First-principles data

- orthorhombic MnCoGe(010) slab, film 7.4 angstroms in thickness: DFT-PBEsol DOS near EF (about ±0.2 eV) 0.676 states/eV per atom, degree of spin polarisation around EF -23.81 %, maximum spin magnetic moment on a single atom 3.370 μ_B
- MnPt2Ni9, (0001) film, about 12 Å thick ({111} on the underlying cubic axes), with Pd for the outermost Ni: DFT-r2SCAN (remark: doubtful) DOS near EF (about ±0.2 eV) 0.891 states/eV per atom
- YScAsTe(11-20) slab in R3m, film 10.0 angstroms in thickness: HSEsol DOS near EF (about ±0.2 eV) 0.192 states/eV per atom
- GaAlAsSb in Cm, (010) surface, 13.3 Å film: DFT-HSE06 DOS near EF (about ±0.2 eV) 0.276 states/eV per atom
- dihafnium nitride(010) slab in Pnnm, film 5.4 angstroms in thickness: optB88-vdW DOS near EF (about ±0.2 eV) 1.179 states/eV per atom
- ScZr2N3, (10-10)-oriented film, film thickness ~11 Å, {211}-oriented with respect to the parent cubic axes, P in place of the outermost N: DFT (LDA) DOS near EF (about ±0.2 eV) 0.423 states/eV per atom
- SnMoSe4 in Cm: DFT-r2SCAN DOS near EF (about ±0.2 eV) 0.412 states/eV per atom
- HfCoAl2, (001)-oriented film, ~13 Å thick, indexed on the ordered crystal's axes, outermost Al replaced by Sn: WC DOS near EF (about ±0.2 eV) 0.709 states/eV per atom
- Y4AuAl3 in P4/mmm: TM DOS near EF (about ±0.2 eV) 0.669 states/eV per atom
- La3Ni2N3P2(100) slab in I4/mmm, film 5.7 angstroms in thickness: DFT-HSE06 DOS near EF (about ±0.2 eV) 0.399 states/eV per atom
- Ti2V2C3 in C2/m, (001) surface, 4.9 Å film: DFT-r2SCAN (remark: doubtful: a missing or small moment may come from starting with too little spin, or none) DOS near EF (about ±0.2 eV) 0.818 states/eV per atom
- Pt2PdIn4(10-11) slab in R-3m, film 10.8 angstroms in thickness: DFT-PBEsol (remark: doubtful: the k-mesh, or the interpolation on it, may be too coarse) DOS near EF (about ±0.2 eV) 0.427 states/eV per atom